{"compound": "tetragonal ordered BeSn0.5Ge0.5P2", "space_group": "No. 82", "system": "(213)-oriented surface", "method": "r2SCAN", "surface energy [J/m^2]": 1.12}